DFT results

InGa₃NAs₃ [#6], biaxially strained by +2% in the (010) plane / TM / density of states within about 0.2 eV of the Fermi level: 0.064 states/eV per atom
TiMoCu6 [P4/mmm] / DFT-LDA / density of states within about 0.2 eV of the Fermi level: 0.555 states/eV per atom
RuPtGa₂ [#123] / PBEsol+SOC / density of states within about 0.2 eV of the Fermi level: 0.297 states/eV per atom
Au3InSb2 [I4/mmm] / HSE06 hybrid DFT / density of states within about 0.2 eV of the Fermi level: 0.311 states/eV per atom
Zr2Ir [I4/mcm] / r2SCAN meta-GGA / density of states within about 0.2 eV of the Fermi level: 0.981 states/eV per atom
InRh₂NiC [#123] / LDA (VWN) / density of states within about 0.2 eV of the Fermi level: 0.686 states/eV per atom
zirconium nitride [#194] / DFT (PBEsol) / density of states within about 0.2 eV of the Fermi level: 0.268 states/eV per atom / mean Fermi velocity: 4.962 10⁵ m/s / shear modulus (Hill average): 157.0 GPa / Young's modulus (Hill average): 393.2 GPa / elastic constant C11: 504.0 GPa / elastic constant C12: 148.1 GPa; vs measured: ZrN (cubic rocksalt, Fm-3m): shear modulus 157 GPa; ZrN (fcc, Fm-3m): Young's modulus 510 GPa
Co₂HfGa [#123] / LAK / density of states within about 0.2 eV of the Fermi level: 0.555 states/eV per atom / mean Fermi velocity: 3.427 10⁵ m/s
ZrTiW2Si2 [P4mm] / revTPSS / density of states within about 0.2 eV of the Fermi level: 0.626 states/eV per atom
indium bismuthide [#129] / HSE06 hybrid DFT / density of states within about 0.2 eV of the Fermi level: 0.213 states/eV per atom / mean Fermi velocity: 7.225 10⁵ m/s
TaNb₃Mo₄ [#47], -0.8% axial strain in the [010] direction / DFT (PBEsol) / density of states within about 0.2 eV of the Fermi level: 0.592 states/eV per atom / energy relative to the unstrained cell: 0.892 meV/atom / uniaxial stress, positive in tension: -2.071 GPa
TiWPtCu [#47] / r2SCAN+rVV10 / density of states within about 0.2 eV of the Fermi level: 0.688 states/eV per atom / mean Fermi velocity: 4.372 10⁵ m/s